First-principles data

DFT-r2SCAN gives an O atom (bonded to 1 In, 1 Ga and 2 Zn; 3.35 Å from the defect) at interstitial H (charge +1; as a hydroxyl; nearest metals Ga at 2.4 Å, Zn at 2.6 Å, Ga at 2.6 Å, Ga at 3.1 Å and Zn at 3.1 Å) in amorphous InGaZnO4 (remark: such values missed their lab check; a learned potential made the glass) a C_Q (e²qQ/h) of ¹⁷O of 2.98 MHz and an EFG asymmetry parameter η of 0.06.
LAK on r2SCAN geometries gives an O atom (bonded to 4 In and 1 Ga at 1.93 to 2.49 Å) in amorphous phase of In-Ga-Zn-O with 2:2:1 cation stoichiometry (defect-free, quenched sample 2) (remark: such values missed their lab check; a learned potential made the glass) a C_Q (e²qQ/h) of ¹⁷O of 1.62 MHz.
HSE06 on r2SCAN geometries gives an O atom (bonded to 3 In and 1 Ga; 3.12 Å from the defect) at interstitial H (charge -1; as a hydroxyl; nearest metals Ga at 2.5 Å, In at 2.6 Å, In at 2.7 Å, Ga at 2.8 Å and In at 3.1 Å) in amorphous phase of In-Ga-Zn-O with 4:1:1 cation stoichiometry (remark: such values missed their lab check; a learned potential made the glass; metals trap two of the electrons, and in HSE06 such forms are almost never as stable as charge +1; includes a lasting rearrangement of the glass) a C_Q (e²qQ/h) of ¹⁷O of -1.26 MHz.
LAK on r2SCAN geometries gives an O atom (bonded to 1 In, 1 Ga and 1 Zn; 3.34 Å from the defect) at an O vacancy (charge 0; the missing O was bonded to 1 In, 1 Ga and 2 Zn; nearest metals Ga at 1.7 Å, Zn at 1.9 Å, Zn at 2.0 Å, In at 2.9 Å and Ga at 3.2 Å) in amorphous phase of In-Ga-Zn-O with 4:2:3 cation stoichiometry (remark: such values missed their lab check; a learned potential made the glass) a C_Q (e²qQ/h) of ¹⁷O of 5.22 MHz.
LAK on r2SCAN geometries gives an O atom (of a hydroxyl; neighbours Zn at 1.93 Å (which has 4 O), Zn at 2.00 Å (4 O); H at 0.973 Å; 0.97 Å from the defect) at interstitial H (charge -1; as a hydroxyl; nearest metals Zn at 2.5 Å, Zn at 2.7 Å, Zn at 2.8 Å, Ga at 2.9 Å and Ga at 3.0 Å) in non-crystalline Ga-Zn oxide of metal composition Ga:Zn = 1:2 (remark: such values missed their lab check; a learned potential made the glass; it may ionize in a larger cell; metals trap two of the electrons, and in HSE06 such forms are almost never as stable as charge +1; the sign means little, as η is near 1) a C_Q (e²qQ/h) of ¹⁷O of -6.65 MHz and an EFG asymmetry parameter η of 0.94.
HSE06 on r2SCAN geometries gives an O atom (bonded to 2 Ga and 1 Zn; to 3 Ga and 1 Zn without the defect; 2.90 Å from the defect) at an O vacancy (charge 0; the missing O was bonded to 3 Ga; nearest metals Ga at 1.4 Å, Ga at 1.5 Å, Ga at 2.1 Å, Ga at 3.2 Å and Ga at 3.3 Å) in non-crystalline Ga-Zn oxide of metal composition Ga:Zn = 5:1 (remark: such values missed their lab check; a learned potential made the glass) a C_Q (e²qQ/h) of ¹⁷O of 3.56 MHz.
LAK on r2SCAN geometries predicts that an O atom (bonded to 2 In and 2 Zn; 3.01 Å from the defect) at an O vacancy (charge +2; the missing O was bonded to 2 In and 2 Zn; nearest metals Zn at 1.7 Å, In at 2.6 Å, Ga at 3.0 Å, Zn at 3.1 Å and Zn at 3.2 Å) in amorphous phase of In-Ga-Zn-O with 1:1:2 cation stoichiometry (remark: such values missed their lab check; a learned potential made the glass; includes a lasting rearrangement of the glass) has a C_Q (e²qQ/h) of ¹⁷O of -1.67 MHz.
DFT-r2SCAN gives an O atom (bonded to 1 In and 3 Zn at 1.92 to 2.09 Å) in amorphous In-Zn oxide (In:Zn = 1:3) (defect-free, quenched sample 3) (remark: such values missed their lab check; a learned potential made the glass; the sign means little, as η is near 1) a C_Q (e²qQ/h) of ¹⁷O of -2.19 MHz and an EFG asymmetry parameter η of 0.92.
LAK on r2SCAN geometries predicts that an O atom (bonded to 2 Ga and 1 Zn; 2.61 Å from the defect) at interstitial H (charge -1; as a hydroxyl; nearest metals Zn at 2.3 Å, Zn at 2.4 Å, Ga at 2.5 Å, Ga at 2.6 Å and In at 2.6 Å) in amorphous phase of In-Ga-Zn-O with 3:1:1 cation stoichiometry (remark: such values missed their lab check; a learned potential made the glass; it may ionize in a larger cell; metals trap two of the electrons, and in HSE06 such forms are almost never as stable as charge +1) has a C_Q (e²qQ/h) of ¹⁷O of 4.50 MHz.
DFT-r2SCAN gives an O atom (bonded to 4 In; 2.79 Å from the defect) at an O vacancy holding one H (charge -1; as H on metal; the missing O was bonded to 2 In and 2 Ga; nearest metals Ga at 2.0 Å, In at 2.2 Å, In at 2.4 Å, Ga at 2.5 Å and Ga at 3.3 Å) in non-crystalline In-Ga oxide of metal composition In:Ga = 3:1 (remark: such values missed their lab check; a learned potential made the glass; it may ionize in a larger cell; metals trap two of the electrons, and in HSE06 such forms are almost never as stable as charge +1; includes a lasting rearrangement of the glass) a C_Q (e²qQ/h) of ¹⁷O of 0.89 MHz and an EFG asymmetry parameter η of 0.35.
DFT-r2SCAN gives an O atom (bonded to 2 In and 1 Zn at 1.89 to 2.14 Å) in amorphous phase of In-Ga-Zn-O with 2:1:1 cation stoichiometry (defect-free, quenched sample 1) (remark: such values missed their lab check; a learned potential made the glass) a C_Q (e²qQ/h) of ¹⁷O of 4.45 MHz and an EFG asymmetry parameter η of 0.68.
DFT-r2SCAN gives an O atom (bonded to 2 In and 2 Zn; 3.12 Å from the defect) at interstitial H (charge +1; as a hydroxyl; nearest metals In at 2.6 Å, In at 2.7 Å, In at 2.8 Å, Ga at 2.8 Å and In at 2.9 Å) in amorphous phase of In-Ga-Zn-O with 3:1:2 cation stoichiometry (remark: such values missed their lab check; a learned potential made the glass) a C_Q (e²qQ/h) of ¹⁷O of 2.63 MHz and an EFG asymmetry parameter η of 0.53.
LAK on r2SCAN geometries predicts that an O atom (bonded to 4 In; 2.87 Å from the defect) at an O vacancy holding two H (charge 0; as two H on metals; the missing O was bonded to 3 In; nearest metals In at 1.7 Å, In at 2.3 Å, In at 2.3 Å, In at 3.1 Å and In at 3.6 Å) in amorphous phase of In-Ga-Zn-O with 10:1:1 cation stoichiometry (remark: such values missed their lab check; a learned potential made the glass) has a C_Q (e²qQ/h) of ¹⁷O of 2.20 MHz.
DFT-r2SCAN gives an O atom (bonded to 1 In and 2 Ga; to 1 In, 2 Ga and 1 Zn without the defect; 3.82 Å from the defect) at an O vacancy (charge +2; the missing O was bonded to 1 In and 2 Ga; nearest metals In at 2.2 Å, Ga at 2.2 Å, Ga at 2.3 Å, In at 3.4 Å and Zn at 3.4 Å) in amorphous In-Ga-Zn oxide (In:Ga:Zn = 2:3:1) (remark: such values missed their lab check; a learned potential made the glass) a C_Q (e²qQ/h) of ¹⁷O of 3.05 MHz and an EFG asymmetry parameter η of 0.47.
LAK on r2SCAN geometries predicts that an O atom (bonded to 2 Ga and 1 Zn at 1.84 to 1.97 Å) in amorphous phase of In-Ga-Zn-O with 1:4:1 cation stoichiometry (defect-free, quenched sample 1) (remark: such values missed their lab check; a learned potential made the glass) has a C_Q (e²qQ/h) of ¹⁷O of 4.05 MHz.
DFT-r2SCAN predicts that an O atom (bonded to 3 Ga; 2.42 Å from the defect) at an O vacancy (charge 0; the missing O was bonded to 3 Ga; nearest metals Ga at 1.4 Å, Ga at 1.6 Å, Ga at 2.1 Å, Ga at 3.0 Å and Ga at 3.4 Å) in a-Ga₂O₃ (remark: such values missed their lab check; a learned potential made the glass) has a C_Q (e²qQ/h) of ¹⁷O of 5.49 MHz and an EFG asymmetry parameter η of 0.29.
DFT-r2SCAN gives an O atom (bonded to 4 In at 2.05 to 2.23 Å) in a-In₂O₃ (defect-free, quenched sample 4) (remark: such values missed their lab check; a learned potential made the glass; the sign means little, as η is near 1) a C_Q (e²qQ/h) of ¹⁷O of 1.89 MHz and an EFG asymmetry parameter η of 0.94.
HSE06 on r2SCAN geometries gives an O atom (bonded to 1 Ga and 3 Zn; 3.16 Å from the defect) at an O vacancy holding one H (charge +1; as H on metal; the missing O was bonded to 1 Ga and 3 Zn; nearest metals Zn at 1.8 Å, Zn at 1.9 Å, Zn at 2.3 Å, Ga at 2.8 Å and Zn at 3.3 Å) in amorphous phase of In-Ga-Zn-O with 1:3:6 cation stoichiometry (remark: such values missed their lab check; a learned potential made the glass) a C_Q (e²qQ/h) of ¹⁷O of 3.51 MHz.